Calculated properties

- thermal MoSi$_{2}$ ALD (MoO$_{2}$Cl$_{2}$ → SiH$_{2}$I$_{2}$) on the Si-terminated (10-11) face of hexagonal-phase MoSi$_{2}$, doses: 10 Pa for 2 s then 100 Pa for 10 s, with 5 s purges: a mean-field microkinetic model on optB88-vdW//rev-vdW-DF2 (worse than guessing on published processes) (remark: this model missed its lab check; some by-products' volatility is assumed; saturation is unsure, as dense layers rebuild the surface; no growth of MoSi2, with solid SiO2 favoured; that may be false, as this functional puts deposition too far uphill) net Mo gain per ALD cycle at a substrate temperature of 100 °C 0.053 atoms/nm², net Si gain per ALD cycle at a substrate temperature of 100 °C 0.014 atoms/nm², net Mo gain per ALD cycle at a substrate temperature of 400 °C 0.00 atoms/nm², net Si gain per ALD cycle at a substrate temperature of 400 °C 0.00 atoms/nm²